With r2SCAN + dilute-defect thermodynamics, we obtain for Al2Ti (space group No. 65) (Al content 0.2 at.% above stoichiometry, b axis longer than a) (remark: this method missed its lab check on diffusion in compounds; uses lower magnetic states in which it wasn't relaxed) an effective activation energy at 300 °C of diffusion by the Ti vacancy, formation plus migration (along a) of 3.04 eV, an effective activation energy at 300 °C of diffusion by the Al antisite-vacancy pair, formation plus migration (along a) of 2.79 eV and an effective activation energy at 300 °C of diffusion by the Ti antisite-vacancy pair, formation plus migration (along a) of 5.69 eV.